ordered Zr₀.₃₇₅Ti₀.₆₂₅N (F222, #22), C_N (site 2 of 5), 1 out of 16 / LDA / density of states within about 0.4 eV of the Fermi level: 0.412 states/eV per atom
Ce4Pd8CuPtGa6 (I-42m) / r²SCAN (remark: doubtful: the cells may be in different spin or electronic states, so their differences needn't come from the stated change) / density of states within about 0.4 eV of the Fermi level: 0.702 states/eV per atom / spin polarisation near the Fermi level: 32.96 % / largest spin moment on one atom: 0.896 μB
CuRh₆Mg₅ (Immm, #71) / GGA-PBEsol / density of states within about 0.4 eV of the Fermi level: 0.899 states/eV per atom / shear modulus (Hill average): 65.20 GPa / Young's modulus (Hill average): 168.9 GPa / Poisson's ratio (Hill average): 0.295 / longitudinal speed of sound in a polycrystal: 5.367 km/s / transverse speed of sound in a polycrystal: 2.892 km/s
AuRh₂La₅ (Fmmm, #69) / OFR2 / density of states within about 0.4 eV of the Fermi level: 1.064 states/eV per atom
AuNi₂La₂ (Cmmm, #65), Ba_La, with 25% barium / r2SCAN+rVV10 / density of states within about 0.4 eV of the Fermi level: 0.725 states/eV per atom
Heusler InCu₂Ce, Au_Cu, 1 out of 16 / GGA-PBEsol / density of states within about 0.4 eV of the Fermi level: 2.062 states/eV per atom
PdTiZr (P4/mmm, #123) / r2SCAN+SOC / density of states within about 0.4 eV of the Fermi level: 0.718 states/eV per atom
InPdLa (P31m, #157), Pd_La⁰, 27 atoms/cell / HSE / density of states within about 0.4 eV of the Fermi level: 0.529 states/eV per atom
Ni₂NbTiSi₄ (P4mm, #99) / HSE / density of states within about 0.4 eV of the Fermi level: 0.502 states/eV per atom
AlZrSc (I4mm, #107), Ta_Zr, 1 out of 9 / rMS-RPBEl / density of states within about 0.4 eV of the Fermi level: 0.810 states/eV per atom
Co₈NbHf₂Sc (R3m, #160), Pd_Co (site 2 of 4), 1 out of 24 / HSE / density of states within about 0.4 eV of the Fermi level: 0.791 states/eV per atom
Pd12Au3Bi (P4/mmm), Ag substituting for Pd (site 3 of 5), 1 in 24 / r2SCAN+SOC / density of states within about 0.4 eV of the Fermi level: 0.968 states/eV per atom
Ni₃Pt₂Fe₃ (P4mm, #99), V_Pt⁰ (next to 8 Fe and 4 Ni), 32 atoms/cell / r2SCAN+rVV10 / density of states within about 0.4 eV of the Fermi level: 0.742 states/eV per atom / spin polarisation near the Fermi level: -60.19 % / net spin moment of the cell: 48.1 μB / largest spin moment on one atom: 3.264 μB
ZrHfI₂Br₂Cl₂ (C2, #5) / r2SCAN+D3(BJ) (remark: doubtful) / density of states within about 0.4 eV of the Fermi level: 0.463 states/eV per atom
Zr3InN (Cmcm) / WC / density of states within about 0.4 eV of the Fermi level: 0.607 states/eV per atom
Al₃CoRu₂ (P4/mmm, #123), V_Ru⁰, 24 atoms/cell / LDA / density of states within about 0.4 eV of the Fermi level: 0.625 states/eV per atom
ScZr3Sn2 (P-4m2), Sb substituting for Sn, 1 in 8 / LDA / density of states within about 0.4 eV of the Fermi level: 0.911 states/eV per atom
Sn₃In₂Mg₃ (P1̄, #2), Ga_In, 1 out of 8 / GGA-PBEsol / density of states within about 0.4 eV of the Fermi level: 0.411 states/eV per atom
VCo4Al5 (P4/mmm), neutral V vacancy, 40-atom cell / HSE / density of states within about 0.4 eV of the Fermi level: 0.248 states/eV per atom
Ga₅PtCa (P4/mmm, #123), Al_Ga (12-fold site), 1 out of 20 / GGA-PBEsol / density of states within about 0.4 eV of the Fermi level: 0.298 states/eV per atom
TiGaF6 (R-3), neutral Cu interstitial, 32-atom cell / GGA-PBEsol / density of states within about 0.4 eV of the Fermi level: 0.313 states/eV per atom / spin polarisation near the Fermi level: 95.34 % / net spin moment of the cell: 3 μB / largest spin moment on one atom: 0.687 μB
InPtBa₂O₆ (Fm3̄m, #225) / r²SCAN / density of states within about 0.4 eV of the Fermi level: 0.574 states/eV per atom
Al₂PtCo₂IrTi₂ (P4̄m2, #115), Ti_Al⁰, 32 atoms/cell / r²SCAN / density of states within about 0.4 eV of the Fermi level: 0.316 states/eV per atom / spin polarisation near the Fermi level: 81.49 % / net spin moment of the cell: 13 μB / largest spin moment on one atom: 1.595 μB
ZrMo2SiC4 (P3m1), Ta substituting for Zr, 1 in 4 / GGA-PBEsol / density of states within about 0.4 eV of the Fermi level: 0.349 states/eV per atom